Calculated properties

a collision-limit estimate on ωB97M(2)//PBE0-D3(BJ) run on gas-phase reaction SiMe3(NC4H8) → SiMe3 + NC4H8, NC4H8: pyrrolidino (remark: not checked against measurements) finished: upper-limit estimate of log10(k∞ / s⁻¹) at T = 200 °C = -24.6, upper-limit estimate of log10(k∞ / s⁻¹) at T = 300 °C = -16.8, upper-limit estimate of log10(k∞ / s⁻¹) at T = 400 °C = -11.4
rev-vdW-DF2//r2SCAN+rVV10 run on F adsorbed on clean Ir(111), coverage 11.8 nm⁻², reaction F(g) → F(surface), 0.76 nm² cell (remark: r2SCAN+rVV10 missed its lab check) finished: integral reaction energy at this coverage, averaged from zero coverage = -3.58 eV
PBEsol + Landauer transport run on Σ5 (310)[001] symmetric tilt GB in CsCl-type NiAl with Co on Ni sites, 1.29 solute atoms per nm² (remark: the same calculation in r2SCAN missed its lab check on pure metals' clean boundaries; the solute hardly binds there; the solute's site lies off the boundary plane; what a magnetic solute adds depends strongly on the functional; the functionals differ on the solute's moment; may not be converged; its magnetic state is unsure) finished: specific resistance, ↑ spin channel only = 1.22 fΩ m², spin-down resistance-area product = 1.22 fΩ m²
r2SCAN run on amorphous-phase InGaZnO4, O atom (bonded to 1 In, 1 Ga and 1 Zn; 1.66 Å from the defect) at interstitial H (charge +1; as a hydroxyl; nearest metals In at 2.4 Å, In at 2.7 Å, Zn at 2.8 Å, Ga at 2.8 Å and In at 2.9 Å) (remark: such values missed their lab check; a learned potential made the glass) finished: C_Q(¹⁷O) = -3.08 MHz, η (EFG) = 0.68
r2SCAN run on a-InGaO (In:Ga = 1:5), In atom (neighbours O at 2.10, 2.11, 2.17, 2.22, 2.24 and 2.39 Å; nearest metal Ga at 2.88 Å; 4.55 Å from the defect) at an O vacancy (charge +1; the missing O was bonded to 1 In and 2 Ga; nearest metals Ga at 2.1 Å, In at 2.1 Å, Ga at 2.6 Å, Ga at 2.9 Å and Ga at 3.4 Å) (remark: not checked against measurements; a learned potential made the glass; it may ionize in a larger cell; this method's Ga and In couplings were 30 to 70% too small in two measured radicals; the isotropic part lacks core polarization; this form is never the stable one in HSE06) finished: isotropic part of the ¹¹⁵In hyperfine tensor = 203 MHz, principal ¹¹⁵In hyperfine coupling constant of least magnitude = 202 MHz, middle eigenvalue of the In-115 hyperfine matrix (ordered by magnitude) = 203 MHz, largest-magnitude principal value of the ¹¹⁵In hyperfine tensor = 204 MHz
B3LYP-D4/C-PCM run on transition state in the aqueous cleavage of the Si-C bond of Si(CH3)2(OH)-CH3 (a cluster model of a low-k organosilicate) by OH⁻, 3 further explicit waters, etchant at 1 mol/L, direct path with no adduct; at this point: Si-O forms, Si-C breaks and H transfer finished: Si–C distance to the leaving group = 2.598 Å, imaginary frequency magnitude = 392 cm⁻¹, forming Si–O bond distance = 1.717 Å, bond angle between the attacking and departing groups = 75 deg
PBEsol run on orthorhombic LuNiGa4 (Cmcm, No. 63), r2SCAN structure, axes a < c < b finished: ballistic conductance per unit area across the (001) plane = 0.501 ×10¹⁵ S/m², ballistic conductance per unit area across the (100) plane = 0.562 ×10¹⁵ S/m², ballistic conductance per unit area across the (010) plane = 0.362 ×10¹⁵ S/m², ballistic conductance per unit area across the (110) plane = 0.551 ×10¹⁵ S/m², ballistic conductance per unit area across the (101) plane = 0.544 ×10¹⁵ S/m², ballistic conductance per unit area across the (011) plane = 0.478 ×10¹⁵ S/m²
ωB97X-D3(BJ) run on gaseous Co(OAc)2⁺, triplet, cation of: bis(acetato)cobalt finished: centre-to-ligand Co–O distance = 1.863 Å, θ_min(O–Co–O) = 69 deg, largest angle subtended at Co by two O atoms = 180 deg